Simulation summary

Task: estimate the PET-OMat-S+D3(BJ) (machine-learned potential) result for β-Si3N4 [P63/m] (+1% biaxial strain in the (0001) plane).
Answer: strain energy E$_s$ 3.442 meV/atom and average in-plane stress (tensile positive) 5.279 GPa

Q: What does RPBE give for orthorhombic ordered W$_{0.5}$Mo$_{0.5}$O$_2$ [No. 65] (uniaxially strained by +1.5% along [010], zero transverse strain) (remark: doubtful: it includes the strain energy of another functional's geometry)?
A: The strain energy E$_s$ is -1.395 meV/atom.

Task: estimate the PET-OMat-S (machine-learned potential) result for orthorhombic Ta$_2$NbGe$_6$ [No. 21] ((010)-plane biaxial strain: +3%).
Answer: strain energy E$_s$ 28.28 meV/atom and average in-plane stress (tensile positive) 8.791 GPa

Q: What does SevenNet-l3i5 (machine-learned potential) give for rhombohedral AgAuCd$_2$Bi$_2$ [No. 160] (+1% biaxial strain in (0001), no Poisson relaxation)?
A: The strain energy E$_s$ is 2.095 meV/atom and the average in-plane stress (tensile positive) is 1.244 GPa.

Task: estimate the PBE result for orthorhombic Ta$_3$TiC$_4$ [No. 47] (uniaxially strained by +1.5% along [010]).
Answer: strain energy E$_s$ 4.845 meV/atom and tension-positive uniaxial stress 9.385 GPa

Task: estimate the PBE result for trigonal InGaAlP$_3$ [No. 156] ((0001)-plane biaxial strain: -2%) (remark: doubtful: it includes the strain energy of another functional's geometry).
Answer: strain energy E$_s$ 24.93 meV/atom

Task: estimate the PET-OMAD-S (machine-learned potential) result for trigonal HfMoN$_2$ [No. 164] (uniaxially strained by +2.25% along [1$\bar{1}$00], zero transverse strain).
Answer: strain energy E$_s$ 6.841 meV/atom and tension-positive uniaxial stress 8.953 GPa

Task: estimate the vdW-DF-C09 result for a sheet of ZrSnSSe3 (+3.6% uniaxial strain along a shortest lattice vector, other dimensions held).
Answer: strain energy E$_s$ 9.408 meV/atom and in-plane uniaxial stress (+ tensile, − compressive) 1.878 N/m

Task: estimate the PET-OMat-S (machine-learned potential) result for rhombohedral PrTiO$_3$ [No. 167] (+2% biaxial strain in (0001), no Poisson relaxation).
Answer: strain energy E$_s$ 12.73 meV/atom and average in-plane stress (tensile positive) 7.954 GPa

Task: estimate the PET-OMAD-S (machine-learned potential) result for rhombohedral ordered Hf$_{0.5}$Zr$_{0.5}$N [No. 166] (-2.25% biaxial strain in (0001), no Poisson relaxation).
Answer: strain energy E$_s$ 22.05 meV/atom and average in-plane stress (tensile positive) -14.09 GPa

Task: estimate the optB86b-vdW result for trigonal Cd$_2$HgS$_2$Se [No. 156] ((0001)-plane biaxial strain: -0.8%).
Answer: strain energy E$_s$ 0.913 meV/atom and average in-plane stress (tensile positive) -0.644 GPa

Task: estimate the Vashishta (force field) result for SiO2 [P6222] (+1% uniaxial strain along [0001], other dimensions held).
Answer: strain energy E$_s$ 0.335 meV/atom and tension-positive uniaxial stress 0.805 GPa

Q: What does SevenNet-0 (machine-learned potential) give for rhombohedral InGa$_2$AlO$_6$ [No. 146] (uniaxially strained by +1% along [1$\bar{1}$00], zero transverse strain)?
A: The strain energy E$_s$ is 1.022 meV/atom and the tension-positive uniaxial stress is 3.086 GPa.

Task: estimate the rigid-ion Morse (force field) result for ilmenite-type ZnSiO$_3$ [No. 148] (uniaxially strained by +0.75% along [1$\bar{1}$00]).
Answer: strain energy E$_s$ 0.331 meV/atom and tension-positive uniaxial stress 1.543 GPa

Q: What does PET-OMat-S (machine-learned potential) give for tetragonal TiMoRh$_3$Co$_3$ [No. 99] ((001)-plane biaxial strain: +0.8%)?
A: The strain energy E$_s$ is 1.683 meV/atom and the average in-plane stress (tensile positive) is 2.600 GPa.

Q: What does SevenNet-l3i5 (machine-learned potential) give for hexagonal Sr$_3$CrN$_3$ [No. 176] (uniaxially strained by +3% along [0001], zero transverse strain) (remark: doubtful: it relaxed to a cell whose proportions differ from the given one's by over 8%)?
A: The strain energy E$_s$ is 5.620 meV/atom and the tension-positive uniaxial stress is 2.646 GPa.

Task: estimate the PBE result for monoclinic ordered GeS$_{0.5}$Te$_{0.5}$ [No. 6] ((001)-plane biaxial strain: -1%).
Answer: strain energy E$_s$ 1.557 meV/atom and average in-plane stress (tensile positive) -0.958 GPa

Q: What does SevenNet-l3i5+D3(BJ) (machine-learned potential) give for trigonal ScLuO$_3$ [No. 156] ((0001)-plane biaxial strain: +2.4%)?
A: The strain energy E$_s$ is 11.92 meV/atom and the average in-plane stress (tensile positive) is 6.592 GPa.

Q: What does PBE give for Si5GeN8 [Pm] (+3% biaxial strain in the (001) plane) (remark: doubtful)?
A: The strain energy E$_s$ is 25.08 meV/atom.

Task: estimate the MACE-MPA-0 (machine-learned potential) result for zinc blende GeC [No. 216] ((001)-plane biaxial strain: +1%).
Answer: strain energy E$_s$ 2.219 meV/atom and average in-plane stress (tensile positive) 2.858 GPa

Task: estimate the GFN1-xTB (tight binding) result for B20 CoSi [No. 198] (+1.5% shear, axes [001] and [110]).
Answer: strain energy E$_s$ 0.545 meV/atom and shear stress σ$_s$ 0.998 GPa

Task: estimate the PBEsol result for Pd2GeSi [P21] (+1.5% biaxial strain in the (100) plane) (remark: doubtful).
Answer: strain energy E$_s$ 2.919 meV/atom

Task: estimate the PBE0+D4 result for tetragonal Na$_2$CaNI [No. 123] (uniaxially strained by +3% along [100], zero transverse strain) (remark: doubtful: it includes the strain energy of another functional's geometry).
Answer: strain energy E$_s$ 10.39 meV/atom

Task: estimate the PBEsol result for monoclinic Sc$_2$InGa$_3$N$_6$ [No. 6] ((001)-plane biaxial strain: +1%).
Answer: strain energy E$_s$ 2.898 meV/atom and average in-plane stress (tensile positive) 4.545 GPa

Q: What does rigid-ion Morse (force field) give for Zn2SnGeO6 [R3] (+3% biaxial strain in the (10-10) plane)?
A: The strain energy E$_s$ is 21.51 meV/atom and the average in-plane stress (tensile positive) is 10.77 GPa.

Q: What does PBEsol give for trigonal In$_2$Ga$_2$SSe$_3$ [No. 156] (uniaxially strained by -3% along [11$\bar{2}$0], zero transverse strain) (remark: doubtful: it includes the strain energy of another functional's geometry)?
A: The strain energy E$_s$ is 3.399 meV/atom.

Q: What does PET-MAD-S 1.6 (machine-learned potential) give for monoclinic ordered Hf$_{0.6}$Zr$_{0.4}$N [No. 12] (uniaxially strained by -3% along [100], zero transverse strain)?
A: The strain energy E$_s$ is 12.35 meV/atom and the tension-positive uniaxial stress is -11.37 GPa.

Task: estimate the PET-MAD-S 1.6 (machine-learned potential) result for vacancy-ordered double perovskite Cs$_2$SnCl$_6$ ((001)-plane biaxial strain: +1.5%).
Answer: strain energy E$_s$ 0.603 meV/atom and average in-plane stress (tensile positive) 0.208 GPa

Task: estimate the MACE-MPA-0 (machine-learned potential) result for orthorhombic HfSnO$_4$ [No. 65] (uniaxially strained by -1% along [010]).
Answer: strain energy E$_s$ 1.398 meV/atom and tension-positive uniaxial stress -3.556 GPa

Task: estimate the r2SCAN result for Mg3SeTe2 [Imm2] (+0.75% biaxial strain in the (010) plane).
Answer: strain energy E$_s$ 0.741 meV/atom and average in-plane stress (tensile positive) 0.522 GPa

Task: estimate the WC result for orthorhombic Li$_2$AgSb [No. 63] ((001)-plane biaxial strain: +2.4%).
Answer: strain energy E$_s$ 4.398 meV/atom and average in-plane stress (tensile positive) 1.402 GPa

Task: estimate the GFN1-xTB (tight binding) result for monoclinic ordered NiGe$_{0.125}$Si$_{0.875}$ [No. 6] (+2% biaxial strain in (100), no Poisson relaxation) (remark: doubtful: it relaxed to a cell whose proportions differ from the given one's by over 8%).
Answer: strain energy E$_s$ 7.226 meV/atom and average in-plane stress (tensile positive) 3.738 GPa